Calculated properties

HSE06 gives Ti_Sc in melt-quenched amorphous Sc₄₀O₆₀ (at.%) (remark: this method missed its lab check; a learned potential made the glass) a std. dev. over sites, vertical level vs. VBM, +1 → 0 of 0.16 eV, a std. dev. over sites, vertical level vs. VBM, 0 → +1 of 0.19 eV and a std. dev. over sites, vertical level vs. VBM, -1 → 0 of 0.20 eV.
r2SCAN+rVV10 gives melt-quenched amorphous Si₅₄N₃₆H₁₀ (at.%, 2.268 g/cc) (remark: a learned potential made the glass) a modulus of elasticity of 130.120 GPa, an average atomic coordination of 3.573, an average bond distance of 1.960 angstrom, a per-atom formation energy of -0.532 eV per atom and a pressure of -4.134 GPa.
r2SCAN+rVV10 predicts that melt-quenched amorphous Sb₃₆Te₃₈Se₂₆ (remark: a learned potential made the glass) has a mass density (ρ) of 5.641 g/cm3, a modulus of elasticity of 21.295 GPa, an average atomic coordination of 2.617, an average bond distance of 2.797 angstrom and a per-atom formation energy of -0.071 eV per atom.
r2SCAN+rVV10 gives amorphous Al29Ta27Hf25Si19 oxide (remark: a learned potential made the glass) a harmonic heat capacity at 100 K of 0.145 J/(g K), a harmonic heat capacity at 150 K of 0.221 J/(g K), a harmonic heat capacity at 200 K of 0.283 J/(g K), a harmonic heat capacity at 250 K of 0.333 J/(g K), a harmonic heat capacity at 300 K of 0.372 J/(g K) and a harmonic heat capacity at 400 K of 0.425 J/(g K).
r2SCAN+rVV10 predicts that melt-quenched amorphous Ge₃₁As₁₉Se₅₀ (remark: a learned potential made the glass) has a mass density (ρ) of 4.528 g/cm3, a modulus of elasticity of 23.718 GPa, an average atomic coordination of 2.793, an average bond distance of 2.425 angstrom and a per-atom formation energy of -0.110 eV per atom.
r2SCAN+rVV10 predicts that melt-quenched amorphous (La₂O₃)₀.₄₄₄(TiO₂)₀.₄₂₁(Al₂O₃)₀.₀₆(HfO₂)₀.₀₇₅ (remark: a learned potential made the glass) has a mass density (ρ) of 5.70 g/cm3.
r2SCAN with HSE06's shift gives melt-quenched amorphous (Al₂O₃)₀.₅₂₇(ZrO₂)₀.₂₄₄(TiO₂)₀.₁₅₃(HfO₂)₀.₀₇₆ (remark: a learned potential made the glass) a calculated Tauc band gap of 4.475 eV and a refractive index at 633 nm of 1.885.
r2SCAN+rVV10 predicts that melt-quenched amorphous Si₃₁C₅₃O₁₀H₆ (2.655 g/cc) (remark: a learned potential made the glass) has a harmonic heat capacity at 500 K of 1.08 J/(g K) and a harmonic heat capacity at 600 K of 1.17 J/(g K).